DFT results

Crystal & Symmetry & Theory & Bulk modulus [GPa] \\
\hline
YBO$_{2}$Se & Cmc2$_{1}$, no. 36 & r2SCAN meta-GGA & 57 \\
V8Al3B6 & Cmmm & r2SCAN meta-GGA & 184 \\